Simulation summary

- theta-aluminum oxide, +1% strain along the [010] axis, no transverse cell relaxation: DFT (PBE) mean nearest-neighbour (NN) spacing 1.807 Å, min. Al–1NN distance 1.773 Å, longest Al bond length in the first coordination shell 2.037 Å
- Ru2IrNiSi8 [P2/m], +1% biaxial strain in the (001) plane: DFT (r2SCAN) longest Si bond length in the first coordination shell 2.947 Å, out-of-plane strain normal to (001) -1.250 %